First-principles data

Hf7GaO in P3m1 was studied in r2SCAN meta-GGA, where its elastic shear modulus equals 66 GPa and its Young's modulus E equals 169 GPa.